Within HSE06 with spin–orbit coupling, p-type conduction in α-cadmium chromate is found to have a thermopower S with 1e+18 carriers/cm³ at 300 K of 537 uV/K, a thermopower S with 1e+19 carriers/cm³ at 300 K of 341 uV/K, a thermopower S with 1e+20 carriers/cm³ at 300 K of 160 uV/K and a thermopower S with 1e+21 carriers/cm³ at 300 K of 71 uV/K.